Ir(100): Ir(C2H4)(acac)* -> Ir(C2H4)* + acac*, acac: acetylacetonate; rev-vdW-DF2 (remark: the saddle is mainly another motion than the bond's breaking); transition-state Ir–O bond length for the bond being broken: 2.64 Å; magnitude of the imaginary vibrational wavenumber at the saddle point, slab kept rigid: 74 cm^-1; net charge on the adsorbate at the saddle point (Bader partitioning): -0.56 e; ΔZPE‡ (forward): -0.01 eV
HfF4(100) with one added HfF4 unit, reaction Hf* + 4 F* + 3 HCOOH(g) → HfF(HCOO)3(g) + 3 HF(g) at the added Hf atom (originally bonded to 6 F), 1.52 nm² cell; RPBE//r2SCAN+rVV10 (remark: r2SCAN+rVV10 missed its lab check on which materials etch); overall energy of reaction per atom etched: 1.06 eV
amorphous In-Ga-Zn oxide (In:Ga:Zn = 1:3:2), Zn atom (bonded to 5 O; 3.61 Å from the defect) at interstitial H (charge -1; as a hydroxyl; nearest metals Zn at 2.3 Å, Zn at 2.4 Å, Ga at 2.6 Å, In at 2.6 Å and In at 3.0 Å); r2SCAN (remark: not checked against measurements; a learned potential made the glass; metals trap two of the electrons, and in HSE06 such forms are almost never as stable as charge +1; without the cell's charged background, about 0.2 eV higher per unit of positive charge; with the core hole its sign may differ); initial-state ΔBE(Zn 1s) vs. the Zn mean in the defect-free film: -0.17 eV; initial-state Zn 1s core-level binding energy shift relative to the same atom in the defect-free structure: 0.05 eV
CH3OH on the Mo/Si-terminated (110) surface of tetragonal MoSi2; rev-vdW-DF2; nearest surface Mo distance from adsorbate O: 2.32 Å; C–H bond length in the adsorbate: 1.10 Å; C–O bond length in the adsorbate: 1.45 Å; O–H bond length in the adsorbate: 0.98 Å
initially clean β-Si3N4(10-10) with 4.5 N/nm² replaced by Br (3 Br per N), surface area of 1.32 nm² per cell; r2SCAN+rVV10 (remark: a rebuilt layer, which a real surface needn't reach); mean net atomic charge (Bader) of added Br with 1 Si neighbors: -0.71 e; average Br–Si bond length of added Br bonded to 1 Si: 2.200 Å
the aqueous cleavage of the Nb-O bond of NbO(OH)2-ONbO(OH)2 (a cluster model of Nb2O5) by water, 3 further explicit waters, in pure water, hydrolysis; ωB97M-V/C-PCM//B3LYP-D4 (remark: this method missed its lab check; includes the metal's uptake of water; the metal may hold too few waters; forms with a further bridge, which can be much lower, were left out); ΔG(separated reactants → reactant complex) at 25 °C: -67.8 kJ mol⁻¹; Gibbs energy of activation Δ‡G from separated reactants (niobium–oxygen bond cleavage, T = 25 °C): -17.5 kJ mol⁻¹; relative free energy of the product complex (PC) at 25 °C, with the sum of the isolated reactants set to zero: -32.8 kJ mol⁻¹
the reaction AlH(CH3)2* → AlH(CH3)* + CH3* on Al/Ni-terminated NiAl(110) precovered with 7.5 CH3 per nm², 0.94 nm² cell; harmonic transition-state theory on optB88-vdW//rev-vdW-DF2 (remark: the same calculation in rev-vdW-DF2 missed its lab check on clean surfaces' barriers; the layer rearranges into a lower form than its reference; an adsorbed state may be short-lived; the barrier may be far too high, as the path may not begin at the reactant's lowest pose; counts from the reactant's rearranged layer; the top may be too high, as its layer is in a higher form than the reactant's); log10 k_fwd (s⁻¹) at 200 °C: 5.7; log10 k_fwd (s⁻¹) at 300 °C: 7.0; log10 k_fwd (s⁻¹) at 400 °C: 7.8
aq. H2O2 oxidation of GeH2(SiH3)-SiH3 (Ge-Si bond, SiGe cluster model), extra explicit H2O: 4, etchant: 1 mol/L, reaction type: multistep oxidation; PBE0-D3(BJ)/SMD//B3LYP-D4 (remark: this method missed its lab check; the change with temperature is unreliable; ωB97M-V's barriers for Ge and SiGe are far above those from measured etch rates); log₁₀(k_TST/s⁻¹) per bond (80 °C, [etchant] = 1 M): -4.5
N replacing O near the interface of an amorphous Al2O3 layer on amorphous InGa3Zn2O8, at a depth of 0.2 Å in amorphous InGa3Zn2O8 from interface 1, with 1 Al, 1 Ga and 1 Zn nearest neighbors; r2SCAN (remark: one site in one model; shallow levels aren't counted; a nearby site is lower; a lower state of another sort isn't counted; includes a wider rearrangement of the stack); most stable defect charge state with the Fermi energy at the amorphous InGa3Zn2O8 valence-band edge: 4 e; equilibrium charge state at E_F = E_C in a-InGa3Zn2O8: -1 e
reaction (EtCp)* → cyclo[C(CHCH3)CHCHCHCH]* + H* on Al-terminated Ni2Al3(10-11); harmonic transition-state theory on rev-vdW-DF2 (remark: this method missed its lab check on barriers); log10 k_fwd (s⁻¹) at 200 °C: 3.7; log10 k_fwd (s⁻¹) at 300 °C: 5.3; log10 k_fwd (s⁻¹) at 400 °C: 6.5; log10 of the reverse rate constant in s⁻¹ at 300 °C, per site at unit coverages: 1.3
Sr-Hf co-doped wurtzite AlN with 12.5% Sr and 12.5% Hf on the cation sites, zero stress, one Al36Sr6Hf6N48 SQS supercell, coherent switching path through the planar layered-hexagonal structure; r2SCAN+rVV10; average relative displacement of anions and cations on polarization reversal: 1.172 Å; effective charge of an anion over its travel: -3.01 e
HZO (Pc), aluminum–titanium complex (Al_Hf–Ti_Hf), polar orthorhombic phase, Hf and Zr in alternate (001) planes, charge -2, spin 1/2, about C1 symmetry, nucleus: O with 1 Hf at 2.00 Å, 1 Zr at 2.10 Å and 1 Ti at 2.13 Å, 2.13 Å from the atom with the most spin; HSE06; ¹⁷O HFC principal value A_ii (lowest in magnitude): -2.82 MHz; ¹⁷O HFC principal value A_ii (second largest in magnitude): 3.15 MHz; ¹⁷O principal hyperfine coupling constant (largest in magnitude): 3.47 MHz; A_iso^core(¹⁷O): 0.67 MHz